Calculations on W2Ta2C3 (C2/m) with PET-OMat-S (machine-learned potential) yield a Hill-averaged shear modulus G_H of 149.9 GPa, a Hill-averaged Young's modulus of 381.9 GPa, a Hill-averaged Poisson ratio of 0.274, a polycrystalline longitudinal sound velocity of 5.630 km/s, a transverse wave speed c_T in a polycrystalline solid of 3.142 km/s and a Debye temperature Θ_D from the average sound velocity of 455.4 K.
With rVV10, we obtain for In2TeSe (P-6m2) a Hill-averaged shear modulus G_H of 13.19 GPa, a Hill-averaged Young's modulus of 33.90 GPa, a C11 of 53.59 GPa, a C12 of 20.00 GPa, a C13 of 14.44 GPa and a C33 of 36.78 GPa.